Formula, Symmetry, System, Method, Result
LiNbO3-type ZnTiO3, No. 161, +3% biaxial strain in the (0001) plane, PBEsol+DMFT, maximum dynamically screened moment of a d shell in the paramagnetic state 0.037 μB; max. d-shell μ_inst 1.164 μB
WRuIr2, No. 38, -, PBEsol+DMFT, maximum dynamically screened moment of a d shell in the paramagnetic state 0.000 μB; max. d-shell μ_inst 1.525 μB; mass enhancement m*/m 1.053
TiPt5P, No. 123, -, PBEsol+DMFT, maximum dynamically screened moment of a d shell in the paramagnetic state 0.222 μB; max. d-shell μ_inst 1.563 μB; mass enhancement m*/m 1.111
NbVN2, P-6, -, PBEsol+DMFT, maximum dynamically screened moment of a d shell in the paramagnetic state 0.051 μB; max. d-shell μ_inst 1.674 μB; mass enhancement m*/m 1.164